Calculated properties

formula, symmetry, method, result
Ba2PdAs2, C2/m, r²SCAN+rVV10, free-carrier plasma energy without interband screening 2.00 eV; lowest unscreened intraband plasma energy over electric-field directions 0.92 eV; lowest volume plasmon energy Ep 10.76 eV; total solar absorptance of an opaque surface 62 %; visible transmittance T_vis at a film thickness of 10 nm 42 %; energy width ΔE of the hyperbolic window 0.44 eV
Fe3Pt, R-3m, r2SCAN meta-GGA, free-carrier plasma energy without interband screening 6.60 eV; lowest unscreened intraband plasma energy over electric-field directions 6.34 eV; lowest volume plasmon energy Ep 13.44 eV; LSPR quality factor −ε′/ε″ (λ = 633 nm) 0.21; total solar absorptance of an opaque surface 34 %; visible transmittance T_vis at a film thickness of 10 nm 24 %
La2Sc2Si2O, I4/mmm, r2SCAN meta-GGA, free-carrier plasma energy without interband screening 2.18 eV; lowest unscreened intraband plasma energy over electric-field directions 1.64 eV; lowest volume plasmon energy Ep 13.03 eV; total solar absorptance of an opaque surface 55 %; visible transmittance T_vis at a film thickness of 10 nm 33 %; energy width ΔE of the hyperbolic window 0.00 eV
Pd8In2Te, "P4/mmm, no. 123", r2SCAN meta-GGA, free-carrier plasma energy without interband screening 3.12 eV; lowest unscreened intraband plasma energy over electric-field directions 3.04 eV; LSPR quality factor −ε′/ε″ (λ = 633 nm) 0.66; total solar absorptance of an opaque surface 33 %; visible transmittance T_vis at a film thickness of 10 nm 24 %; energy width ΔE of the hyperbolic window 0.00 eV
ZrTiSe, "P4/nmm, no. 129", r2SCAN meta-GGA, free-carrier plasma energy without interband screening 2.47 eV; lowest unscreened intraband plasma energy over electric-field directions 1.48 eV; lowest volume plasmon energy Ep 18.93 eV; total solar absorptance of an opaque surface 51 %; visible transmittance T_vis at a film thickness of 10 nm 25 %; energy width ΔE of the hyperbolic window 0.00 eV
Ca3Zn8, "Immm, no. 71", r2SCAN meta-GGA, free-carrier plasma energy without interband screening 5.99 eV; lowest unscreened intraband plasma energy over electric-field directions 5.09 eV; lowest volume plasmon energy Ep 11.36 eV; LSPR quality factor −ε′/ε″ (λ = 633 nm) 1.7; total solar absorptance of an opaque surface 21 %; visible transmittance T_vis at a film thickness of 10 nm 41 %
Sc6O5, "C2/m, no. 12", r2SCAN meta-GGA, free-carrier plasma energy without interband screening 3.13 eV; lowest unscreened intraband plasma energy over electric-field directions 2.83 eV; lowest volume plasmon energy Ep 4.34 eV; energy width of the transparent range above the plasmon 0.00 eV; LSPR quality factor −ε′/ε″ (λ = 633 nm) 1.5; total solar absorptance of an opaque surface 29 %
YTiPd6, "P4/mmm, no. 123", r2SCAN meta-GGA, free-carrier plasma energy without interband screening 3.69 eV; lowest volume plasmon energy Ep 9.21 eV; total solar absorptance of an opaque surface 44 %; visible transmittance T_vis at a film thickness of 10 nm 16 %; energy width ΔE of the hyperbolic window 0.00 eV; average interband ε₂ between 800 and 2500 nm 15
CrRh4Ir, "Cmmm, no. 65", r2SCAN meta-GGA, free-carrier plasma energy without interband screening 6.76 eV; lowest unscreened intraband plasma energy over electric-field directions 5.95 eV; lowest volume plasmon energy Ep 9.32 eV; LSPR quality factor −ε′/ε″ (λ = 633 nm) 0.56; total solar absorptance of an opaque surface 24 %; visible transmittance T_vis at a film thickness of 10 nm 10 %
ZrFe4Ga, "F-43m, no. 216", r2SCAN meta-GGA, free-carrier plasma energy without interband screening 3.25 eV; lowest volume plasmon energy Ep 16.20 eV; total solar absorptance of an opaque surface 40 %; visible transmittance T_vis at a film thickness of 10 nm 21 %; average interband ε₂ between 800 and 2500 nm 52
Ba2Cu4GaGe3, P-4m2, r2SCAN meta-GGA, free-carrier plasma energy without interband screening 4.71 eV; lowest unscreened intraband plasma energy over electric-field directions 3.67 eV; lowest volume plasmon energy Ep 12.24 eV; LSPR quality factor −ε′/ε″ (λ = 633 nm) 0.57; total solar absorptance of an opaque surface 40 %; visible transmittance T_vis at a film thickness of 10 nm 44 %
Ti3Sb, Pm-3n, r2SCAN meta-GGA, free-carrier plasma energy without interband screening 2.84 eV; lowest volume plasmon energy Ep 17.86 eV; LSPR quality factor −ε′/ε″ (λ = 633 nm) 0.15; total solar absorptance of an opaque surface 42 %; visible transmittance T_vis at a film thickness of 10 nm 24 %; average interband ε₂ between 800 and 2500 nm 42
ordered Hf1.5Ti0.5CSb, "P3m1, no. 156", r2SCAN meta-GGA, free-carrier plasma energy without interband screening 4.80 eV; lowest unscreened intraband plasma energy over electric-field directions 3.58 eV; lowest volume plasmon energy Ep 19.34 eV; LSPR quality factor −ε′/ε″ (λ = 633 nm) 0.31; total solar absorptance of an opaque surface 43 %; visible transmittance T_vis at a film thickness of 10 nm 30 %
TiAu2Zn, "Fm-3m, no. 225", r2SCAN meta-GGA, free-carrier plasma energy without interband screening 4.95 eV; lowest volume plasmon energy Ep 11.83 eV; total solar absorptance of an opaque surface 46 %; visible transmittance T_vis at a film thickness of 10 nm 36 %; average interband ε₂ between 800 and 2500 nm 29
Ni6ZnAl5, "Cmmm, no. 65", r2SCAN meta-GGA, free-carrier plasma energy without interband screening 6.81 eV; lowest unscreened intraband plasma energy over electric-field directions 6.62 eV; lowest volume plasmon energy Ep 18.06 eV; LSPR quality factor −ε′/ε″ (λ = 633 nm) 0.21; total solar absorptance of an opaque surface 37 %; visible transmittance T_vis at a film thickness of 10 nm 47 %
Sc2GaAl2, P4/mbm, r2SCAN meta-GGA, free-carrier plasma energy without interband screening 3.50 eV; lowest volume plasmon energy Ep 14.46 eV; LSPR quality factor −ε′/ε″ (λ = 633 nm) 0.03; total solar absorptance of an opaque surface 43 %; visible transmittance T_vis at a film thickness of 10 nm 20 %; energy width ΔE of the hyperbolic window 0.00 eV